DFT results

According to DFT-PBEsol, aluminum impurity at the Σ5 (310)[001] symmetric tilt boundary in fcc rhodium (1.09 solute atoms/nm²) (remark: the same calculation in r2SCAN missed its lab check) has a segregation energy from its most stable site in bulk Rh (negative if bound) (most stable site) of -0.21 eV.